DFT results

formula; space group; functional; bulk modulus [GPa]
HfMoN2; P-6m2; PET-MAD-S 1.6 (machine-learned potential); 237
K2NiO2; #139; MACE-MPA-0 (machine-learned potential); 37
ordered Ge0.5Si0.5O2; #216; PBEsol; 132
Ru4AsP; P4mm; PET-OMat-S (machine-learned potential); 227
Pb3Sn2S2Se3; #160; PBE; 36
LaGe2TaO8; #119; SevenNet-l3i5 (machine-learned potential); 162
CdHgSSe; Pmm2; r2SCAN+rVV10; 58
Heusler MnNi2Ge; -; r2SCAN; 174